Calculated properties

compound	system	theory	remark	mean ΔEr per molecule [eV]
TiN (100), bare	full inhibitor layer of acetone (bound by acetone → C3H5O* + ½ H2), 1.78 nm² cell, 3.4 molecules per nm²	RPBE//r2SCAN+rVV10	r2SCAN+rVV10 missed its lab check on layers' densities and losses	-0.07
amorphous HfO2 with 6.7 OH per nm²	full inhibitor layer of (3-aminopropyl)triethoxysilane (bound by APTES + H* → SiC7H18NO2* + C2H6O), 1.19 nm² cell, 1.7 molecules per nm²	optB88-vdW//r2SCAN+rVV10	r2SCAN+rVV10 missed its lab check on layers' densities and losses; one patch of a glass that a learned potential made	-1.62